Crystal  Symmetry  System  Method  Remark  Result
periclase (MgO)  -  lithium incorporated on the magnesium sublattice complexed with lithium incorporated on the magnesium sublattice, charge -1, spin 1/2, about C2v symmetry, nucleus: O with 4 Mg at 2.09 to 2.13 Å and 2 Li at 2.33 to 2.34 Å, with the most spin  r²SCAN on HSE06 geometries  HSE06, which gave the structure, may spread the hole too far  oxygen-17 quadrupole coupling constant (QCC) -10.4 MHz; atomic spin population (Voronoi partitioning) 0.542 electrons
zinc-blende GaAs  F-43m  nitrogen incorporated on the arsenic sublattice complexed with a gallium-on-arsenic antisite, charge -2, Cs symmetry, local vibrational mode: the highest of 3  PBEsol at r²SCAN's lattice  -  vibrational wavenumber in the harmonic approximation using a cell with 64 sites and a single k point 475 1/cm
Pmc21 MgZnO2 doped with 1.3×10^21 cm^-3 Zr on Mg sites (6.25% substitution)  -  ordered-alloy model without spin-orbit coupling, periodic arrangement of neutral dopant atoms, undoped bulk r2SCAN cell dimensions  TASK on r²SCAN geometries  not checked against measurements  height of the Fermi level above the conduction band bottom for rigid-band doping of the pure crystal to the same free-electron density 1.484 eV; density of states at the Fermi energy for a rigid-band model of the pristine host with equal electron density 3.4e+21 per eV per cm³
A-type La2O3  -  chromium incorporated on the lanthanum sublattice, spin state with total moment 3 μB for defect charge 0 and 4 μB for defect charge -1  DFT-r2SCAN  the carrier changes its orbital on the way; one vibration describes it poorly; such barriers missed their lab check, and real ones can be far lower  Marcus barrier height for electron trapping at the defect with charge 0 0.00 eV